crystal & space group & theory & net magnetic moment μ [μB per atom] \\
\hline
Li2Pd5H3 & I4/mmm & r2SCAN & 0.0 \\